{"formula": "VCp2 adsorbed on α-cristobalite SiO2(101) with 4.9 single silanols per nm²", "case": "coverage 0.61 × 10¹⁴ cm⁻², molecular state", "xc": "ωB97M-V//r2SCAN+rVV10", "remark": "the same calculation in r2SCAN+rVV10 missed its lab check", "adsorption energy (negative if bound) [eV]": -0.74}